Calculations on a Ga atom (bonded to 4 O; 3.73 Å from the defect) at an O vacancy holding two H (charge +2; as one H on metal and a hydroxyl; the missing O was bonded to 2 In and 1 Ga; nearest metals Ga at 1.9 Å, In at 2.2 Å, In at 2.2 Å, In at 3.4 Å and In at 3.7 Å) in amorphous In-Ga oxide (In:Ga = 2:1) with DFT-r2SCAN (remark: such values missed their lab check; a learned potential made the glass) yield a quadrupole coupling C_Q of ⁷¹Ga of 13.2 MHz and a field-gradient asymmetry η of 0.53.

Calculations on a Ga atom (bonded to 5 O at 1.86 to 2.17 Å) in amorphous gallium zinc oxide with an atomic Ga:Zn ratio of 5:1 (non-defective cell, melt-quench realization 5) with HSE06 on r2SCAN geometries (remark: such values missed their lab check; a learned potential made the glass) yield a quadrupole coupling C_Q of ⁷¹Ga of -19.7 MHz.